First-principles data

One impact of a neutral 15 eV Ar atom on surface-chlorinated monoclinic HfO2(-111), Cl coverage 2.3 terminal + 6.9 bridging per nm² (incident along the normal, aimed at a point 0.1 Å from the middle of the widest gap between the top atoms, trajectory axis 0.14 Å from O sitting 0.6 Å below the top and 1.89 Å from Hf sitting 0.1 Å below the top, slab temperature 0 K, depth below the host's uppermost atom (above it counts as negative)) was studied in r2SCAN molecular dynamics (remark: one trajectory, not a mean), where its depth of the projectile (at 53.7 fs) equals -1.08 Å, its depth of the projectile (at 58.9 fs) equals -0.94 Å, its depth of the projectile (at 132.3 fs) equals -1.61 Å, its depth of the projectile (at 195.3 fs) equals -2.87 Å, its depth of the projectile (at 219.3 fs) equals -3.48 Å and its depth of the projectile (at 267.3 fs) equals -4.82 Å.

One impact of a neutral 25 eV Kr atom on (2×1)-reconstructed silicon (100) surface with one bromine atom bonded to each dimer atom (straight down the normal, aimed 0.93 Å off the Br atom sitting 2.1 Å above the top and 0.70 Å off the Si atom at the top, slab at 0 K, depth measured downward from the host's highest atom, negative above) was studied in r2SCAN molecular dynamics (remark: one trajectory, not a mean), where its depth of the projectile (at 1.3 fs) equals -6.00 Å, its depth of the projectile (at 9.8 fs) equals -5.35 Å, its depth of the projectile (at 18.4 fs) equals -4.70 Å, its depth of the projectile (at 27.3 fs) equals -4.06 Å, its depth of the projectile (at 37.7 fs) equals -3.44 Å and its depth of the projectile (at 53.6 fs) equals -2.95 Å.

One impact of a neutral 50 eV Ar atom on initially bare TiN(100), after adding 8.4 Cl per nm² (incident along the normal, aimed at a point 0.1 Å from the highest atom, which is Cl, on a line that passes 0.10 Å from Cl 2.2 Å above the top and 0.10 Å from Ti at the top, slab at 0 K, depths below the host's highest atom, negative above it) was studied in r2SCAN molecular dynamics (remark: one trajectory, not a mean), where its depth of the projectile (at 45.4 fs) equals -3.14 Å, its depth of the projectile (at 70 fs) equals -3.51 Å, its depth of the projectile (at 94.6 fs) equals -3.96 Å, its depth of the projectile (at 119.5 fs) equals -4.49 Å, its depth of the projectile (at 164 fs) equals -5.50 Å and its depth of the projectile (at 186.5 fs) equals -6.02 Å.

Within r2SCAN molecular dynamics, one impact of a neutral 50 eV Ar atom on bare Mo(110) (incident along the normal, aimed at a point 0.1 Å from the highest Mo atom, on a line that passes 0.10 Å from Mo at the top and 1.47 Å from Mo 2.1 Å below the top, slab at 0 K, depths below the host's highest atom, negative above it) (remark: one trajectory, not a mean) is found to have a depth of the projectile (at 28.3 fs) of -1.44 Å, a depth of the projectile (at 38.2 fs) of -2.12 Å, a depth of the projectile (at 46.9 fs) of -2.75 Å, a depth of the projectile (at 55.6 fs) of -3.38 Å and a depth of the projectile (at 64.3 fs) of -4.01 Å.